With r²SCAN, we obtain for ZrPO4 in Cm (at 600 K) an a-axis phonon thermal conductivity κph of 2.8 W/(m K), a lattice thermal conductivity along the b axis of 3.7 W/(m K) and a lattice thermal conductivity κl in the c direction of 2.2 W/(m K).
Calculations on Y5Ge3C in P63/mcm with r²SCAN yield a dν/dP of the highest-wavenumber mode of 6.1 cm-1/GPa, a −d ln ω_max/d ln V of 0.88, a smallest Gruneisen parameter of phonon modes at 50 cm-1 and above of 0.41 and a bulk modulus B of 81 GPa.
With r²SCAN+rVV10 and r²SCAN, we obtain for Ba2ZnHfS5 in Cmc21 a piezoelectric stress coefficient e33 maximized over crystal orientation of 0.12 C/m², a highest longitudinal piezoelectric charge constant d of 1.8 pC/N, a highest piezoelectric d constant for shear deformation of 4.2 pC/N, a magnitude of the piezoelectric charge constant under hydrostatic pressure of 1.3 pC/N, a maximum longitudinal piezoelectric voltage coefficient of 14.7 mV m/N and a maximum thickness-mode electromechanical coupling coefficient k_t² of 0.2 %.
Calculations on Ge4SeS3 in Pm with r²SCAN + SOC (remark: The undoped crystal's own electrons and holes change the coefficient by 10 μV/K or more up to 10¹⁹ per cm³ at 900 K, and the second set's often at heavier doping and lower temperature too. Those values hang on the gap, and on giving electrons and holes the same relaxation time. r2SCAN usually makes a gap too narrow. HSE06 gives these bands a gap of 1.05 eV) yield an intrinsic electrical conductivity in the most conductive direction divided by the relaxation time at 600 K of 0.0072 ×10¹⁸ per Ω m s, an intrinsic electrical conductivity in the most conductive direction divided by the relaxation time at 900 K of 0.18 ×10¹⁸ per Ω m s, a σ/τ (no doping, second principal direction, T = 600 K) of 0.0043 ×10¹⁸ per Ω m s, a σ/τ (no doping, second principal direction, T = 900 K) of 0.10 ×10¹⁸ per Ω m s, a lowest principal conductivity over scattering time at 600 K without doping of 0.00026 ×10¹⁸ per Ω m s and a lowest principal conductivity over scattering time at 900 K without doping of 0.0082 ×10¹⁸ per Ω m s.
Calculations on MnCrAsO6 in P42nm with r²SCAN+U yield a net magnetization of 0.0 μB/atom.
Calculations on SrZrGeO5 in C2/c with r²SCAN yield an RMS atomic displacement (Ge, a axis, 298 K) of 0.065 Å, an rms displacement of Ge along the b axis at 298 K of 0.063 Å, a r.m.s. amplitude of thermal vibration of Ge along the c-axis at T = 298 K of 0.074 Å, an RMS atomic displacement (O, a axis, 298 K) of 0.099 Å, an rms displacement of O along the b axis at 298 K of 0.085 Å and a r.m.s. amplitude of thermal vibration of O along the c-axis at T = 298 K of 0.100 Å.
Calculations on TiW in Cmmm with r²SCAN yield a vibrational free energy at 50 K of 31 meV per atom, a vibrational free energy at 100 K of 28 meV per atom, a vibrational free energy at 200 K of 11 meV per atom, a vibrational free energy at 298 K of -18 meV per atom, a vibrational free energy at 600 K of -148 meV per atom and a vibrational free energy at 1000 K of -381 meV per atom.
With r²SCAN, we obtain for ZnGeO3 ilmenite an axial thermal expansivity (1/a)(da/dT) at room temperature of 6.3 ×10⁻⁶ K⁻¹, an αb (300 K) of 6.3 ×10⁻⁶ K⁻¹ and a coefficient of thermal expansion (CTE) in the c direction at room temperature of 12.7 ×10⁻⁶ K⁻¹.
Calculations on CdZnSe2 in I-42d with r²SCAN+rVV10 yield an average on-site force constant of Cd of 92 N/m, an average on-site force constant of Zn of 98 N/m and an average on-site force constant of Se of 131 N/m.
With r²SCAN, we obtain for CdGeN2 in Pna21 (at 600 K) an a-axis phonon thermal conductivity κph of 10 W/(m K), a lattice thermal conductivity along the b axis of 12 W/(m K) and a lattice thermal conductivity κl in the c direction of 12 W/(m K).
Calculations on cadmium thiogallate (CdGa2S4) (at 600 K) with r²SCAN yield a median mean free path Λ of thermal energy carriers of 56 nm, a median heat-carrier speed of 2.3 km s⁻¹ and a κ-weighted median phonon relaxation time of 20 ps.
With HSE06, we obtain for SrNb2O6 in Pbam a high-frequency dielectric constant of 4.40, a refractive index n of 2.10, a birefringence magnitude of 0.251, a below-bandgap Fresnel reflectance of 0.126 and an electronic polarisability of 15.3 Å³ per formula unit.
Calculations on NdTm3S6 in P21/m (at 600 K) with r²SCAN yield an a-axis phonon thermal conductivity κph of 1.4 W/(m K), a lattice thermal conductivity along the b axis of 2.2 W/(m K) and a lattice thermal conductivity κl in the c direction of 1.8 W/(m K).
Calculations on holes in SrLaAl3O7 in Cmm2 with r²SCAN + SOC (remark: The holes are so heavy that they may hop rather than move in bands, which the calculation assumes) yield a S (900 K, doping 1e+18 cm⁻³) of 839 uV/K, a S (900 K, doping 1e+19 cm⁻³) of 641 uV/K, a S (900 K, doping 1e+20 cm⁻³) of 443 uV/K and a S (900 K, doping 1e+21 cm⁻³) of 245 uV/K.
With r²SCAN+U, we obtain for CsCr(CO3)2 in R-3 (at 300 K) a 50% quantile of the κL-weighted phonon frequency distribution of 76 cm^-1 and a 90% quantile of the κL-weighted phonon frequency distribution of 223 cm^-1.
With r²SCAN, we obtain for Sc2PdCuGa4 in Amm2 a bulk resistivity at room temperature of 28 μΩ-cm.